First-principles data

- Al3Ta (I4/mmm, No. 139), D022 structure, in tension along [001], other stresses relaxed: DFT-r2SCAN (remark: past the first instability in r2SCAN) stiffness of the softest long-wavelength acoustic wave (at 17.5% tensile strain) 27.5 GPa, stiffness of the softest long-wavelength acoustic wave (at 20% tensile strain) 13.2 GPa
- Br atom loss from gaseous SiFBrI to form SiFI: PBE0-D3(BJ)//ωB97X-D3(BJ) (remark: not checked against measurements) bond dissociation energy at 0 K 2.34 eV
- dissociative electron attachment to gas-phase SnCl2I yielding I⁻ and SnCl2: ωB97M-V//ωB97X-D3(BJ) (remark: not checked against measurements) thermochemical threshold energy at 0 K -2.24 eV
- model 2 of the a-SiO2/a-InGaZnO4 interface with a nearby O vacancy and added S, z = 0.5 Å into amorphous InGaZnO4, with z = 0 at interface 1: DFT-HSE06 (remark: one site in one model) net spin moment (charge state +3) 1 μB, length of the S atom's shortest bond, to O (charge state +3) 1.544 Å, intrinsic atomic orbital (IAO) charge of the S atom (charge state +3) 0.55 e, largest Hirshfeld spin of one atom, on S (charge state +3) 0.62 μB
- surface dissociation step CH3C(C)N* + * → CH3CC* + N* on Al/Ni-terminated NiAl(110): harmonic transition-state theory on optB88-vdW//rev-vdW-DF2 (remark: the same calculation in rev-vdW-DF2 missed its lab check on barriers) log10 of the forward rate constant in s⁻¹ (200 °C) 1.7, log10 of the forward rate constant in s⁻¹ (300 °C) 3.8, log10 of the forward rate constant in s⁻¹ (400 °C) 5.3, log10 of the backward rate constant in s⁻¹ (300 °C, per site at unit coverages) 2.5
- amorphous In-Zn oxide (In:Zn = 1:3), Zn atom (bonded to 5 O; 3.85 Å from the defect) at interstitial H (charge -1; as a hydroxyl; nearest metals Zn at 2.2 Å, Zn at 2.4 Å, Zn at 2.4 Å, In at 2.6 Å and Zn at 2.7 Å): HSE06 on r2SCAN geometries (remark: such values missed their lab check; a learned potential made the glass; it may ionize in a larger cell; metals trap two of the electrons, and in HSE06 such forms are almost never as stable as charge +1; includes a lasting rearrangement of the glass) quadrupole coupling C_Q of ⁶⁷Zn -13.2 MHz
- reactant complex of the gas-phase ligand exchange Ru(C2H5)Cp(CO)2 + AlCl3 → Ru(C2H5)Cl(CO)2 + AlCpCl2, multiplicity = 1: ωB97X-D3(BJ) entropy at 298 K and 1 bar relative to the separated reactants -172.7 J/(mol K), C-Al distance (additional bond between the two reactants) 2.28 Å, C-Al Mayer bond order (additional bond between the two reactants) 0.41, H-Al distance (shorter additional bond between the two reactants) 1.99 Å, H-Al Mayer bond order (shorter additional bond between the two reactants) 0.18, H-Al distance (longer additional bond between the two reactants) 2.09 Å
- wurtzite AlN with an In cation site fraction of 16.7% and every dopant column along c fully occupied, Al40In8N48 supercell, zero stress, monodomain: DFT-PBEsol (remark: not checked against measurements) piezoelectric constant e33 1.46 C/m², piezoelectric constant e31 -0.62 C/m², piezoelectric constant e15 -0.37 C/m², piezoelectric constant e31,f of a clamped film -1.07 C/m²
- Cl/Si0.5Ge0.5(100)-(2×1) at a coverage of one Cl on each dimer atom, etch step (*Ge)SiCl3 → *GeCl + SiCl2(g) (SiCl2 leaving; once the site has reacted with 2 Cl2), at the Si that starts bonded to Cl at 2.07, Cl at 2.07, Cl at 2.08, Cl at 2.69 and Ge at 2.55 Å, whose 2.07 Å bond breaks, whose 2.55 Å bond breaks, 1.22 nm² cell: RPBE//r2SCAN+rVV10 (remark: r2SCAN+rVV10 missed its lab check on barriers; includes the strain of a crowded layer; one random arrangement of the alloy; other bonds change too) overall barrier (largest rise from any state to a later one, desorption included) 0.85 eV
- OSG network (SiCOH) of composition Si30C10O55H30 with a third as many CH3 groups as silicon atoms, reaction Si-O + HCl → Si-Cl + H-O of one molecule with one Si-O bond, attack on Si bonded to 3 O and 1 C, cleaving one typical 1.63 Å bond to O that bridges 2 Si at 144°: r2SCAN on r2SCAN+rVV10 geometries (remark: not checked against measurements; the glass is a bond-switching model) energy of the molecule beside the bond before it reacts (relative to the free gas and the empty glass) 0.51 eV
- KAu4In6 (P-6m2), r2SCAN structure: PBEsol + Boltzmann transport with a constant relaxation time (remark: the same calculation in r2SCAN missed its lab check on Hall coefficients for a constant mean free path) ordinary weak-field Hall coefficient at 295 K (negative if electron-like) (field along a) 1.23 ×10⁻¹⁰ m³/C, ordinary weak-field Hall coefficient at 295 K (negative if electron-like) (field along c) 7.69 ×10⁻¹⁰ m³/C, ordinary weak-field Hall coefficient at 295 K (negative if electron-like) (averaged over directions) 3.38 ×10⁻¹⁰ m³/C
- gallium-doped silicon (Fd-3m) with a substitutional dopant concentration of 9.2×10²⁰ cm⁻³ (1.85 at.%), neutral dopants arranged periodically, fixed undoped r2SCAN cell, without spin-orbit interaction: TASK on r2SCAN geometries (remark: not checked against measurements) shift on doping of the lowest level into which the valence band edge splits -0.705 eV, spectral weight of the lowest level into which the valence band edge splits 8 %, shift on doping of the second-lowest level into which the valence band edge splits 0.183 eV, spectral weight of the second-lowest level into which the valence band edge splits 91 %
- the reaction AlH3Cl* → AlH2Cl* + H* on Al-terminated Al3Ti(110): r2SCAN+rVV10//rev-vdW-DF2 (remark: this method puts whole depositions too far uphill) reaction energy (each species adsorbed separately) -0.10 eV
- diamond cubic Si, Al–Ni complex (Al_Si–Ni_i), minimum-energy configuration at every charge state: DFT-HSE06 change in formation energy at a hydrostatic volume change of -1.5% (charge -1, Fermi level at the valence band top) 86 meV, change in formation energy at a hydrostatic volume change of +1.5% (charge -1, Fermi level at the valence band top) -85 meV, change in formation energy at -2% biaxial strain in the (001) plane in the most favourable orientation (charge -1, Fermi level at the valence band top) 28 meV, change in formation energy at +2% biaxial strain in the (001) plane in the most favourable orientation (charge -1, Fermi level at the valence band top) -325 meV, change in formation energy at -1% strain under uniaxial stress along [110] in the most favourable orientation (charge -1, Fermi level at the valence band top) -59 meV, change in formation energy at +1% strain under uniaxial stress along [110] in the most favourable orientation (charge -1, Fermi level at the valence band top) -86 meV
- Ru substituting for Cu at the (101)[010] symmetric tilt grain boundary in θ-CuAl2, solute concentration per unit boundary area: 1.08 nm⁻²: PBEsol + Landauer transport (remark: the same calculation in r2SCAN missed its lab check on pure metals' clean boundaries; a lower structure of the clean boundary exists; may not be converged) specific resistance added to the clean boundary's 0.077 fΩ m², specific resistance 0.715 fΩ m², mean electron reflection probability 42.0 %, Landauer conductance per area 0.5869 ×10¹⁵ S/m²
- Si27C18O45H54 model of organosilicate glass (SiCOH) with a methyl-to-silicon ratio of 2:3, reaction Si-CH3 + HBr → Si-Br + CH4 of one molecule with one Si-CH3 bond, a single 1.85 Å bond, picked for its low product energy, between the attacked Si (bound to 3 O, 1 C) and the leaving C (bound to 3 H, 1 Si, angles to the bond 111°, 111°, 111°): PBE0-D3(BJ) on r2SCAN+rVV10 geometries (remark: the glass is a bond-switching model) theoretical gap of the cell at Γ (before the molecule comes) 7.97 eV, theoretical gap of the cell at Γ (with the molecule beside it, before it reacts) 7.53 eV, theoretical gap of the cell at Γ (at the transition state) 4.81 eV, theoretical gap of the cell at Γ (in the product) 7.79 eV
- rutile SnO2(110) fluorinated to a coverage of 9.3 F atoms/nm², reaction Sn* + F* + Al(CH3)3(g) → Sn(CH3)* + AlF(CH3)2(g) at a top Sn atom (originally bonded to 5 O and 1 F), 1.29 nm^2 surface supercell: r2SCAN+rVV10 (remark: not checked against measurements; a state may be metastable; sensitive to the slab's thickness) reaction energy of the ligand's uptake -1.61 eV
- the reaction cyclo[CH2CH2CH2CHCH]* → cyclo[CH2CH2CHCHCH]* + H* on Rh(111): RPBE//rev-vdW-DF2 (remark: not checked against measurements) reaction energy (each species adsorbed separately) -0.02 eV
- polar orthorhombic (Pca21) Hf0.5Zr0.5O2 with Lu on 6.25% of the cation sites and compensating vacancies on 1.56% of the O sites, stress-free, one quasi-random Hf15Zr15Lu2O63 cell, single domain, axis 1 the long one and 3 along the polarization as counted from fluorite: DFT (LDA) (remark: not checked against measurements) elastic constant C44 85 GPa, elastic constant C55 87 GPa, elastic constant C66 123 GPa
- Ge(100)-(2×1), with one OH and one H on each dimer, and every OH on the same side of the row, band of the bend of OH bonded to Ge (mixed with the rock of CH3 bonded to N; one mode per cell) at the reacting site after the step O-H* + Hf(NMe2)4 → O-Hf(NMe2)3* + HNMe2, 1.3 nm² cell: r2SCAN+rVV10 (remark: not checked against measurements; this method's intensities are noisy on Si and Ge, and weak ones by twofold or more; the product may have lower forms) infrared intensity (per cell, field normal to the surface) 5.3 km/mol
- Si2Ti (Cmcm, No. 63), interstitial P (P_i): r2SCAN + defect scattering theory (remark: not checked against measurements; a host atom left its site as it relaxed; another form has nearly the same energy) residual resistivity in the dilute limit (averaged over directions) 70.3 μΩ cm per at.%, residual resistivity in the dilute limit (along a) 42.4 μΩ cm per at.%, residual resistivity in the dilute limit (along b) 127 μΩ cm per at.%, residual resistivity in the dilute limit (along c) 41.2 μΩ cm per at.%
- monoclinic (P21/c) ZrO2 with La on 3.12% of the cation sites and F on 1.56% of the anion sites, stress-free, one quasi-random Zr31LaO63F cell: DFT-r2SCAN (remark: not checked against measurements) shortest edge of the pseudocubic cell 5.183 Å, middle edge of the pseudocubic cell 5.240 Å, longest edge of the pseudocubic cell 5.351 Å
- polar orthorhombic (Pca2_1) ZrO2, La on 3.12% of cation sites, Al on 3.12% of cation sites, compensating O vacancies on 1.56% of O sites, zero stress, one Zr30LaAlO63 SQS supercell, coherent switching, oxygen moving across the cation planes, Pbcm pathway: DFT-PBEsol (remark: not checked against measurements) switching barrier 124.0 meV per formula unit, energy of the reversed state relative to the start, with the dopants left in place -0.6 meV per formula unit, spontaneous polarization (half the charge switched along c) 66.9 μC/cm²
- fluorinated monoclinic ZrO2(-111) surface at a F coverage of 18.0 nm⁻², ligand transfer F* + AlCl(CH3)2 → CH3* + AlFCl(CH3), which hands CH3 to a top Zr atom (originally bonded to 5 F and 3 O), 1.33 nm^2 surface supercell: ωB97M-V//r2SCAN+rVV10 (remark: r2SCAN+rVV10 missed its lab check on barriers; a higher saddle may lie on the way; a lower path may exist; the barrier may be largely the molecule's release from another site; the starting site has a lower form; the surface is metastable, as it has a lower form) activation barrier (from the adsorbed state) 1.30 eV, transition-state energy (relative to the separated reactants) -0.19 eV, reverse barrier (from the adsorbed products) 0.99 eV, overall barrier (largest rise from any state to a later one, desorption included) 1.85 eV
- non-polar orthorhombic HfO2 (space group Pbcn) doped with 3.12 cat.% Ba and charge-balanced by oxygen vacancies on 1.56% of oxygen sites, +1% biaxial strain relative to the polar phase's (001) plane, lowest-energy orientation for this phase, one Hf31BaO63 SQS cell: DFT-r2SCAN (remark: not checked against measurements) shortest edge of the pseudocubic cell 5.083 Å, middle edge of the pseudocubic cell 5.322 Å, longest edge of the pseudocubic cell 5.598 Å
- the gas-phase dissociative electron attachment e⁻ + PH(CF3) → P(CF3)⁻ + H: CCSD(T)//ωB97X-D3(BJ) (remark: not checked against measurements) thermochemical threshold energy at 0 K 1.44 eV
- SiF(OSiH3)3 + H2O2 → SiF(OOH)(OSiH3)2 + SiH3(OH) (in water), undissociated solutes at 1 mol L⁻¹ in pure water, no explicit solvent molecules: r2SCAN-D4/SMD//B3LYP-D4 (remark: checked against only a few measurements) Gibbs energy of reaction at 25 °C 32.2 kJ/mol
- gaseous C5F10O, name: perfluoro(3-methyl-2-butanone): ωB97X-D3(BJ) zero-point energy 1.756 eV
- a Si dangling bond (backed by three C) near the interface of nitrided SiO2 on the polar faces of 4H-SiC, 0.7 Å into the 4H-SiC from interface 1, the Si face, (0001), of 4H-SiC against nitrided SiO2, total charge 0, reaction: Si• + HF → Si-F + H: LC-ωPBE (remark: one path at one site in one model; the products have a lower arrangement; not checked against measurements) reverse barrier 1.12 eV
- wurtzite GaN containing 8.33 at.% boron relative to total cations, (0001) film, -3% biaxial strain, Ga44B4N48 SQS cell, homogeneous polarization switching via the h-BN-like structure: r2SCAN+rVV10 volume per cation site (at the transition state) 23.73 Å³, c/a ratio (at the transition state) 1.967, theoretical band gap (at the transition state) 2.18 eV
- Al2O3-covered, indium-terminated InAs(001), O atom (bonded to 2 Al at 1.73 to 1.77 Å and 1 In at 2.35 Å; 1.3 Å into the amorphous Al2O3 from the interface) in a stack: PBEsol ΔSCF on HSE06 geometries (remark: atoms' shifts narrowly missed their lab check; one small model of the interface) core-level O 1s binding-energy shift (relative to the mean line inside the amorphous Al2O3) -0.32 eV, initial-state part of the O 1s shift (relative to the mean line inside the amorphous Al2O3) 0.30 eV, final-state (screening) part of the O 1s shift (relative to the mean line inside the amorphous Al2O3) -0.62 eV
- perovskite SrTiO3 with 1 La for Sr and 1 Al for Ti in 4 formula units, lowest arrangement found, (111) film clamped to the lattice of SrRuO3, space group P1, pseudocubic axes a ≤ b ≤ c: r2SCAN+rVV10 (remark: not checked against measurements; functionals disagree on how polar it is; for one orientation of the dopants; the cell is polar, so this may be a frozen ferroelectric's response; omits the quantum motion that keeps real SrTiO3 non-polar; includes local shifts around the defects) ionic polarization from formal charges 3.1 μC/cm²